Li2TaNbO6 in R-3, -3.6% uniaxial strain along [0001], other dimensions held / GGA-PBEsol / average electron effective mass: 0.63 m_0
zinc-blende InP in F-43m / GW (G0W0@PBE) / calculated energy gap: 1.37 eV [expt.: band gap 1.35 eV (cubic (-43m))]
Li₂HSeCl in No. 74 / GGA-PBEsol / average electron effective mass: 0.53 m_0
Ga₂InN₂As in No. 44 / PET-MAD-S 1.6 (machine-learned potential) (remark: without LO-TO splitting) / ω_max(Γ): 557 cm⁻¹
TaBiPb₂O₆ in No. 25 / r²SCAN+rVV10 (remark: doubtful) / hole effective mass (harmonic mean over directions): 1.367 m_0
SnInZnNi in No. 156 / GGA-PBE / volume: 19.7 Å³/atom
WSe3 in Pm-3m / r²SCAN (remark: doubtful: it includes the strain energy of another functional's geometry) / ΔE_f: 0.22 eV atom⁻¹
Zn₂HgCdTe₄ in No. 82, +0.75% uniaxial strain along [110] / PBE+D3(BJ) / calculated lowest direct bandgap: 0.537 eV